* bare W(110) facet, reaction N2H4 → NHNH2* + H* (dissociative adsorption), 1.13 nm² cell: r2SCAN+rVV10 Bader charge of the reacting W atom at the transition state -0.01 e, Bader charge of the reacting N atom at the transition state -0.80 e, Bader charge of the reacting H atom at the transition state 0.08 e